Computed values

## a free-standing (100) film of 2 cation layers cut from polar orthorhombic (Pca21) HfO2, polar axis c, in-plane lattice relaxed, with areas as cut, bare
r2SCAN+rVV10 results
remark: not checked against measurements; the film left that phase as it relaxed, and what it became depends on the search
average surface M–O_2c bond length: 1.95 angstrom
average Bader charge of surface O_2c: -1.22 e
average surface M–O_4c bond length: 2.21 angstrom
average Bader charge of surface O_4c: -1.37 e

## isolated H⁰–Sb⁰ atom pair, lowest state found, E_int/Vnn, with Vnn the nuclear repulsion energy
scalar-relativistic r2SCAN results
remark: not checked against measurements
screening function φ(0.6 Å): 0.0579
screening function φ(0.7 Å): 0.0414
screening function φ(0.8 Å): 0.0292
screening function φ(0.9 Å): 0.0198
screening function φ(1 Å): 0.0124
screening function φ(1.1 Å): 0.00672